Computed values

crystal, case, method, remark, "energy of reaction of ½F2 with the oxygen vacancy of charge 0 to give a filled site of charge +1 (Fermi level at the bottom of the conduction band, negative if energetically favourable) [eV]", "energy of reaction of ½F2 with the oxygen vacancy of charge +2 to give a filled site of charge +1 (Fermi level at the bottom of the conduction band, negative if energetically favourable) [eV]"
one F atom replacing one O atom in a-InGaZnO4, "first shell of the O site before the defect is introduced: Ga at 1.91 Å, In at 2.14, 2.26 and 2.33 Å", hybrid DFT (HSE06), a learned potential made the glass; not checked against measurements; one site in one model, -5.02, -4.83